First-principles data

amorphous TaGaSiOx (Ta:Ga:Si = 77:14:9) by r2SCAN+rVV10 (remark: a learned potential made the glass) => density (d) 6.644 g cm⁻³, Young's modulus 88.835 GPa, average cation coordination 5.303, average bond length 1.922 Å, E_form -2.894 eV atom⁻¹
amorphous Ge36P11Se53 by DFT (r2SCAN) (remark: a learned potential made the glass) => dielectric constant κ (static) 13.093